First-principles data

TlLuTe2 (R-3m)
functional: r2SCAN+rVV10
constant-volume specific heat capacity at 298 K: 0.155 J/(g K)

Ba$_5$SrO$_6$ (C2/m)
functional: r²SCAN
constant-volume specific heat capacity at 298 K: 0.321 J/(g K)

SmOF (R-3m)
functional: r²SCAN
constant-volume specific heat capacity at 298 K: 0.340 J/(g K)

Gd$_2$ZrO$_5$ (Cmcm)
functional: r²SCAN
constant-volume specific heat capacity at 298 K: 0.331 J/(g K)

caesium octahydrotriborate (Cmcm)
functional: r²SCAN
constant-volume specific heat capacity at 298 K: 0.693 J/(g K)

KEr(SO4)2 (P21/c)
functional: r²SCAN
constant-volume specific heat capacity at 298 K: 0.497 J/(g K)

NiP$_2$O$_7$ (P2$_1$)
functional: r2SCAN+U
constant-volume specific heat capacity at 298 K: 0.660 J/(g K)

TiMnPtAl (F$\bar{4}$3m)
functional: r²SCAN
constant-volume specific heat capacity at 298 K: 0.273 J/(g K)

Sr2CuO2I2 (I4/mmm)
functional: r2SCAN+rVV10
constant-volume specific heat capacity at 298 K: 0.305 J/(g K)

CaAgScS3 (P21/m)
functional: r²SCAN
constant-volume specific heat capacity at 298 K: 0.479 J/(g K)

BaAg6O4 (Pnna)
functional: r²SCAN
constant-volume specific heat capacity at 298 K: 0.289 J/(g K)

Sr3BCNCl2 (Pnma)
functional: r²SCAN
constant-volume specific heat capacity at 298 K: 0.449 J/(g K)

Ag$_2$SnSeS$_2$ (Cmc2$_1$)
functional: r2SCAN+rVV10
constant-volume specific heat capacity at 298 K: 0.295 J/(g K)

KGd2CuS4 (Cmcm)
functional: r²SCAN
constant-volume specific heat capacity at 298 K: 0.342 J/(g K)

CaTi$_2$SnO$_6$ (Amm2)
functional: r²SCAN
constant-volume specific heat capacity at 298 K: 0.553 J/(g K)

PtSi$_3$P$_2$ (P1)
functional: r²SCAN
constant-volume specific heat capacity at 298 K: 0.357 J/(g K)

Zn$_2$AlAsO$_6$ (C2/c)
functional: r²SCAN
constant-volume specific heat capacity at 298 K: 0.537 J/(g K)

MgWF$_6$ (R$\bar{3}$)
functional: r2SCAN+U
constant-volume specific heat capacity at 298 K: 0.516 J/(g K)

dibarium silicate (P2$_1$/m)
functional: r²SCAN
constant-volume specific heat capacity at 298 K: 0.363 J/(g K)

cesium tetrafluoroaurate(III) (Immm)
functional: r²SCAN
constant-volume specific heat capacity at 298 K: 0.319 J/(g K)

Cs$_2$Mn$_3$Se$_4$ (Ibam)
functional: r2SCAN+rVV10
constant-volume specific heat capacity at 298 K: 0.289 J/(g K)

thenardite (Na2SO4) (Fddd)
functional: r²SCAN
constant-volume specific heat capacity at 298 K: 0.863 J/(g K)

SrCrF$_5$ (C2/c)
functional: r2SCAN+U
constant-volume specific heat capacity at 298 K: 0.626 J/(g K)

tetragonal lanthanum iron arsenide oxide
functional: r²SCAN
constant-volume specific heat capacity at 298 K: 0.315 J/(g K)